DFT results

RhCl(CO)(ads) on (Al,Rh)-terminated RhAl(110) with Cl preadsorbed at 4.0 nm⁻², simulation cell of 1.01 nm² in the surface plane by rev-vdW-DF2 (remark: the layer rearranges into a higher form than its reference, and a lower one may exist) => internal Rh-Cl bond length of the adsorbate 2.32 Å